Computed values

Compound, Symmetry, Case, Theory, Remark, Result
β-silicon nitride, -, "Mg replacing Si, most stable geometry for each charge state", HSE06, the supercell may bias an open shell's anisotropy; not checked against measurements, "hydrostatic strain-induced shift in formation energy for charge state q = -1 at ΔV/V = -1.5%, with E_F at the valence band maximum 239 meV; hydrostatic strain-induced shift in formation energy for charge state q = -1 at ΔV/V = +1.5%, with E_F at the valence band maximum -241 meV; ΔE_form (-2% biaxial strain, (001) plane, q = -1, E_F at VBM) 472 meV; ΔE_form (+2% biaxial strain, (001) plane, q = -1, E_F at VBM) -559 meV; change in defect formation energy at -1% strain under uniaxial stress along [100] for charge state -1, most favorable orientation, Fermi level at the VBM 16 meV; change in defect formation energy at +1% strain under uniaxial stress along [100] for charge state -1, most favorable orientation, Fermi level at the VBM -121 meV"
gas-phase reaction [ZnCl(OEt)]2 → 2 ZnCl(OEt), -, -, CCSD(T)//PBE0-D3(BJ), not checked against measurements, 298 K dissociation enthalpy 206.3 kJ mol⁻¹
glassy InGaZnO4, -, "Zn atom (bonded to 4 O at 1.90 to 2.10 Å), melt-quench model no. 3, without defects", r2SCAN with semicore states, such values missed their lab check; a learned potential made the glass, ⁶⁷Zn C_Q -21.6 MHz
carbon (C), Fd-3m, "substitutional N dopant complexed with a substitutional As dopant, charge 0, atom: N with 2 C at 1.38 Å and 1 As at 1.70 Å, part of the defect", r2SCAN ΔSCF, such values missed their lab check, N 1s core-level shift with respect to N_C in the +1 charge state -5.33 eV; initial-state N 1s binding-energy shift with respect to the N_C defect with charge +1 -5.81 eV; final-state component of the N 1s CLS (vs. N_C with q = +1) 0.48 eV